Simulation summary

formula	symmetry	case	measured	method	ionization potential [eV]
hexagonal ZnTe (10-10) surface	P63mc, hexagonal	thickness t = 3.7 Å	ZnTe (cubic): ionisation energy = 5.76 eV (298 K, photoelectric threshold)	HSE06@PBE	5.97